DFT results

Ge$_3$Sn$_2$SeTe$_4$ (space group Imm2, no. 44), +3% biaxial strain in the (001) plane
functional: DFT (PBEsol)
strain energy per atom: 15.33 meV atom⁻¹
mean in-plane normal stress in the tension-positive convention: 2.936 GPa

Ga4AlAs3Sb2 (space group Imm2), at 0.5 GPa
functional: r2SCAN meta-GGA
mean atomic volume: 24.9 Å³/atom